compound, space group, system, method, remark, result
MgZn2Se2Te, "Cmc21, no. 36", -, MACE-MPA-0 (machine-learned potential), -, formation energy -0.8 eV/atom
Cu2Ge3O8, C2/m, "(100) surface, 9.6 Å film", r²SCAN, not the ground state, electron affinity 5.9 eV
BaAuO2, "R-3m, no. 166", -, SevenNet-0 (machine-learned potential), doubtful: it relaxed to a cell whose proportions differ from the given one's by over 8%, volume 24 Å³/atom
WMo3S3Se5, "Cm, no. 8", -, r2SCAN+D3(BJ), -, lattice constant a 26.26 Å; lattice constant b 3.252 Å; lattice constant c 5.626 Å